When the (10-11) surface of Li2UN2 [P-3m1] (10.5 Å film) is calculated with DFT (r2SCAN), the net spin moment is 0.40 Bohr magnetons per atom.